Formula & Symmetry & Theory & Shear modulus [GPa] & Young's modulus [GPa] & experiment \\
\hline
monoclinic V$_{2}$O$_{3}$ & - & r2SCAN+U & 97.7 & 255 & V2O3 (α-Al2O3 type (trigonal), R-3c): shear modulus 80.18 GPa (single crystal, 273 K, Hill average, ultrasonic pulse) \\
Zr5Rh & Cmcm & r²SCAN & 38 & 102 & - \\
Bi7Ta3O18 & P1 & r²SCAN & 49 & 122 & - \\
RhLi & P$\bar{6}$m2 & GGA-PBEsol & 53 & 140 & - \\